{"formula": "Ta₂O₅", "sg": "#65", "xc": "GW (G0W0@PBE)", "calculated band gap [eV]": 3.36, "experiment": "Ta2O5 (phase not stated): band gap 4.0 eV (n-type)"}
{"formula": "InAl₃O₆", "sg": "#12", "xc": "PBE0@PBE", "calculated band gap [eV]": 5.66}
{"formula": "Fe8Co7Ni", "sg": "P4/mmm", "case": "+2% biaxial strain in the (001) plane, other dimensions held", "xc": "GGA-PBE", "calculated band gap [eV]": 0.00}
{"formula": "InB3N4", "sg": "P-43m", "xc": "GGA-PBEsol", "calculated band gap [eV]": 3.39}
{"formula": "CoPtAl2", "sg": "P4/mmm", "case": "+2% biaxial strain in the (001) plane", "xc": "r²SCAN", "calculated band gap [eV]": 0.00}
{"formula": "rock-salt PbSe", "sg": "#225", "xc": "r²SCAN", "calculated band gap [eV]": 0.66, "experiment": "band gap 0.27 eV (cubic, 300 K)"}
{"formula": "Sc₂GaN₃", "sg": "#156", "xc": "GGA-PBEsol", "calculated band gap [eV]": 2.28}
{"formula": "Co₂AuBi", "sg": "#4", "case": "4 GPa", "xc": "r²SCAN", "calculated band gap [eV]": 0.00}
{"formula": "WTiO₄", "sg": "#65", "case": "uniaxially strained by +0.75% along [001]", "xc": "GGA-PBE", "calculated band gap [eV]": 0.00}
{"formula": "PtS₂", "case": "free-standing 2D crystal", "xc": "HSEsol", "calculated band gap [eV]": 2.61}
{"formula": "Fe3Co2", "sg": "I4/mmm", "xc": "GGA-PBEsol", "calculated band gap [eV]": 0.00}
{"formula": "CoPtCu₂", "sg": "#47", "xc": "revPBE", "calculated band gap [eV]": 0.00}
{"formula": "TaMo₃N₄", "sg": "#166", "case": "1.5 GPa", "xc": "optB88-vdW", "calculated band gap [eV]": 0.00}
{"formula": "HfSnGeSi₃N₈", "sg": "#6", "case": "3 GPa", "xc": "GGA-PBE", "calculated band gap [eV]": 2.02}
{"formula": "W4Se3Te5", "sg": "P3m1", "case": "-0.8% biaxial strain in the (0001) plane", "xc": "GGA-PBE", "calculated band gap [eV]": 0.68}
{"formula": "Mg₂GeSiN₄", "sg": "#7", "case": "[100] axis strained by +2.25%, remaining dimensions unchanged", "xc": "PBE0", "calculated band gap [eV]": 5.65}
{"formula": "SnGe₂Si₂", "sg": "#160", "case": "-3.6% biaxial (0001) strain at constant perpendicular cell length", "xc": "GGA-PBE", "calculated band gap [eV]": 0.00}
{"formula": "Bi₅As₃", "sg": "#160", "case": "in the Sb₅As₃ lattice", "xc": "GGA-PBEsol", "calculated band gap [eV]": 0.00}
{"formula": "Bi₂Sb₂S₃Se₃", "sg": "#160", "xc": "HSE03", "calculated band gap [eV]": 0.60}
{"formula": "PtCoNi2B2", "sg": "Fmm2", "case": "on the lattice of FeCoNi2B2", "xc": "GGA-PBE", "calculated band gap [eV]": 0.00}
{"formula": "B₅AlSb₆", "sg": "#8", "xc": "GGA-PBE", "calculated band gap [eV]": 0.36}
{"formula": "Cd₂SeTe", "sg": "#156", "case": "(0001) plane strained biaxially by +1.5%", "xc": "PBE+D2", "calculated band gap [eV]": 0.20}
{"formula": "YGaAlN₃", "sg": "#38", "case": "in the YScAlN₃ lattice", "xc": "GGA-PBEsol", "calculated band gap [eV]": 0.00}
{"formula": "GeSe2", "sg": "P42/nmc", "xc": "r2SCAN+rVV10", "calculated band gap [eV]": 0.39, "experiment": "GeSe2 (amorphous): optical gap 2.18 eV (298 K, Tauc gap)"}